Computed values

Formula, Case, Functional, Remark, Core-level O 1s binding-energy shift (relative to its element's mean in the defect-free film) [eV]
amorphous phase of In-Ga-Zn-O with 2:3:1 cation stoichiometry, "O atom (neighbours Ga at 1.93 Å (which has 5 O), In at 2.05 Å (5 O), In at 2.15 Å (5 O); 2.51 Å from the defect) at an O vacancy with one H 2.5 Å away (charge -1; as H on metal; the missing O was bonded to 2 In, 1 Ga and 1 Zn; the metals nearest to the vacant site are In at 1.6 Å, Ga at 1.7 Å, Zn at 2.3 Å, In at 2.6 Å and In at 3.5 Å)", LAK ΔSCF on r2SCAN geometries, "not checked against measurements; a learned potential made the glass; metals trap two of the electrons, and in HSE06 such forms are almost never as stable as charge +1; without the cell's charged background, about 0.2 eV higher per unit of positive charge", -0.89